Calculated properties

compound	space group	case	theory	remark	result
the gas-phase ligand exchange TaF5 + SiH(CH3)3 → TaHF4 + SiF(CH3)3	-	-	PW6B95-D3(BJ)//ωB97X-D3(BJ)	not checked against measurements	298 K activation enthalpy for the singlet channel measured from the separated-reactant asymptote 41.3 kJ mol⁻¹
V_O + 2 H near the a-Al₂O₃/a-InGaZnO₄ interface	-	within non-crystalline InGaZnO₄, 1.6 Å from interface no. 2	hybrid DFT (HSE06)	one site in one model; includes a wider rearrangement of the stack; a lower structure may be missing; the passivant doesn't stay bonded at the defect; a nearby site is lower; a lower state of another sort isn't counted; an unsure charge correction; not checked against measurements	total detachment energy of 2 H to free atoms, Fermi level at the valence band edge of amorphous InGaZnO₄ 9.96 eV; EB (positive = exothermic binding) from 2 atomic H, midgap EF in a-InGaZnO₄ 7.33 eV
reaction Ir(hfac)(CO)2* → Ir(hfac)(CO)* + CO* on Ir(111)	-	hfac: hexafluoroacetylacetonate	harmonic transition-state theory on optB88-vdW//rev-vdW-DF2	the same calculation in rev-vdW-DF2 missed its lab check on barriers	log10 kf(200 °C) in s⁻¹ 9.8; log10 kf(300 °C) in s⁻¹ 10.4; log10 kf(400 °C) in s⁻¹ 10.8; log10 of the reverse reaction rate per site in s⁻¹ at unit coverages and 300 °C 8.0; log10 of the reactive sticking probability at 300 °C 0.0
SiO₂ layer on Si₀.₇₅Ge₀.₂₅(110) strained to match silicon in-plane	-	Si dangling bond (backed by three Si, a centre of the Pb family) near the interface, 0.7 Å into the Si0.75Ge0.25 from interface 2, total charge +1, reaction: Si-H + H in a bond of the channel → bare Si + H2	DFT (r2SCAN)	one path at one site in one model; the H2 is bound to the site; only H's modes are counted; the same calculation in HSE06 missed its lab check	zero-point energy correction to the forward activation energy, with hydrogen -0.083 eV; zero-point vibrational energy (ZPVE) correction to the forward barrier height, deuterium case -0.058 eV; ΔZPE of the reverse barrier with hydrogen -0.054 eV; ZPE correction to the reverse activation energy (D) -0.038 eV; zero-point energy correction to the reaction energy, with hydrogen -0.029 eV; ΔZPE of reaction for D -0.020 eV
La-doped ZnO (P63mc, 6.25% of Zn sites substituted, 2.6×10²¹ cm⁻³)	-	periodic charge-neutral doping, pristine r2SCAN lattice constants, SOC not included	HSE06 on r²SCAN geometries	not checked against measurements	rigid-band EF − E_CBM of the pure host at equal electron concentration 1.760 eV; g(EF) of the undoped host in the rigid-band model at equal electron concentration 3.1e+21 per eV per cm³
aluminum (Al)	Fm3̄m, No. 225	Pt_Al at the ISF on the (111) plane	RPBE on rescaled r²SCAN geometries (VASP)	not checked against measurements	ΔE_seg (site adjacent to the fault plane, nearest position, negative = segregation favored) 0.054 eV; ΔE_seg (most favorable site near the fault, negative = segregation favored) -0.064 eV
aminated monoclinic HfO₂(001) (3.8 bridging NH₂/nm², 3.8 bridging OH/nm²) after adsorption of 7.6 HF/nm²	-	1.05 nm² surface cell	r²SCAN+rVV10	a rebuilt layer, which a real surface needn't reach; from a provisional projection; the starting surface has a lower form	mean H-N ICOHP for added H bonded to 1 N -8.50 eV; ICOBI bond index of the H–N bonds, averaged over added H with N coordination number 1 0.79
low quartz (silica)	-	(C_O–Kᵢ) defect complex, charge -1, C1 symmetry, atom: the defect's C, with 3 Si as neighbours	DFT (r2SCAN)	-	Einstein wavenumber ν̃_E in the stiffest direction with the remaining atoms held fixed 1033 cm-1; single-atom vibrational frequency along the axis of intermediate stiffness with all other atoms frozen 942 cm-1; single-atom vibrational frequency in the softest direction with all other atoms frozen 399 cm-1
amorphous mixed oxide of indium, gallium and zinc in the atomic proportions 1:3:6	-	Ga atom (bonded to 4 O at 1.81 to 1.92 Å) (the lower in coupling of 2 such), sample 4, generated by quenching, no defect introduced	DFT (r2SCAN)	such values missed their lab check; a learned potential made the glass; the sign means little, as η is near 1	⁷¹Ga quadrupolar coupling constant C_Q -23.9 MHz; EFG tensor asymmetry 0.94
ring opening of adsorbed cyclo[CCCCHCHCH] to CCHCHCHCC* on Rh(211)	-	-	RPBE//rev-vdW-DF2	the barrier may be too low, as DFT didn't follow the whole path	activation energy from the adsorbed reactant 0.76 eV
aqueous [Cd(C₂H₄O₇P₂)(H₂O)₄]²⁻ ion	-	octahedral, singlet, ligand bound by 2 phosphoryl O, protonated at alcohol O; ligand, in any protonation state: 1-hydroxyethane-1,1-diphosphonate	ωB97M-V/SMD//B3LYP-D4 with 12 explicit outer waters	-	total IAO charge on the outer water molecules -0.71 e
gas-phase reaction Pt(C5Me5)Me3 → PtMe3 + C5Me5	-	-	ωB97M-V//PBE0-D3(BJ)	not checked against measurements	bond dissociation enthalpy at 298 K 314.5 kJ mol⁻¹; G(products) − G(reactants) at 298 K and 1 bar 247 kJ mol⁻¹; G(products) − G(reactants) at 500 K and 1 bar 200 kJ mol⁻¹; G(products) − G(reactants) at 700 K and 1 bar 155 kJ mol⁻¹